r²SCAN gives scandium-doped HfO2 in the polar Pca2_1 phase, Sc on 12.5% of cation sites with compensating V_O on 3.12% of O sites (εxx = εyy = +2% referred to the polar phase's (001) plane, this phase's own lowest-energy orientation, one SQS realization, Hf28Sc4O62) (remark: not checked against measurements) a shortest pseudocubic lattice parameter of 4.985 angstrom, an intermediate pseudo-cubic cell parameter of 5.141 angstrom and a longest pseudocubic lattice parameter of 5.325 angstrom. r²SCAN+rVV10 predicts that the band of the N-H stretch of weakly hydrogen-bonded NH2 bonded to Si (one mode per cell) at the reacting site after the step N-H* + HfI4 → N-HfI3* + HI on β-Si3N4(0001) with 6.0 NH2 and 6.0 NH per nm² (1.5 nm² cell) (remark: such values missed their lab check in r2SCAN+rVV10; the product may have lower forms; rough for a hydrogen-bonded group) has a fundamental frequency in the Morse oscillator model of 3260 cm^-1. HSE06-D3//r²SCAN+rVV10 predicts that O3 adsorbed on bare monoclinic WO3(001) (coverage 0.92 per nm², intact) has an E_slab+ads − E_slab − E_ads,free of -0.42 eV. HSE06-D3(BJ)//r²SCAN+rVV10 gives the reaction O-H* + (O)2Zr(NEtMe)2* → (O)3Zr(NEtMe)* + HNEtMe (later ligand exchange; following O-H* + Zr(NEtMe)4 → O-Zr(NEtMe)3* + HNEtMe and then O-H* + O-Zr(NEtMe)3* → (O)2Zr(NEtMe)2* + HNEtMe; the grafted Zr is bonded to two O and one OH of the surface) on hydroxylated α-Al2O3(0001) (15.3 bridging OH nm⁻²) (1.37 nm² surface cell) (remark: not checked against measurements) an E(separated products) − E(initial state) of 0.17 eV, a best-site reaction energy to the separated products of 0.11 eV, a reaction energy excluding product desorption of -0.64 eV and an E_des of the gas-phase product of 0.81 eV.